First-principles data

With B1WC, we obtain for ZnBa3As2O (P4/mmm) a calculated band gap of 1.18 eV.

Calculations on silicon diphosphide (SiP2) (Pa-3) (in the unit cell of GeP2) with HSE06 yield a density of states within about 0.4 eV of the Fermi level of 0.102 states/eV per atom.

Calculations on Mo2GaC (P-6m2) (+1.5% shear strain between [1-100] and [11-20]) with PBEsol (remark: doubtful: the average over energy may be far from the value at the Fermi level itself, and can even change the other way) yield a density of states within about 0.2 eV of the Fermi level of 0.560 states/eV per atom.

With LDA, we obtain for CsCN5O2 (Cc) a calculated band gap of 2.74 eV.

With HSE06, we obtain for Ti3Sr2BaO9 (P-3m1) (uniaxial [11-20] strain of +1.6%) a calculated band gap of 3.19 eV.

Calculations on HfZr2In (P4/mmm) with r2SCAN yield an elastic constant C33 of 153.9 GPa, an elastic constant C44 of 82.48 GPa, a Poisson's ratio (Hill average) of 0.263, a longitudinal speed of sound in a polycrystal of 4.499 km/s, a transverse speed of sound in a polycrystal of 2.551 km/s and an elastic Debye temperature of 301.4 K.

Calculations on marcasite cobalt pernitride with PBEsol yield a magnetic moment of 0.17 μB per atom.

With vdW-DF3-opt2, we obtain for La2CaSe3 (P-3m1) a volume of 27.2 Å³ per atom.